compound & space group & method & B0 [GPa] \\
\hline
C12H16CuN2O8 & P-1 & r2SCAN+rVV10 & 30 \\
Mg4Pd3Ag & R-3m & r²SCAN & 94 \\
Fe2Ca2P2N & C2/m, No. 12 & r²SCAN & 76 \\
LaMgAu2Al2 & P-3m1 & r²SCAN & 89 \\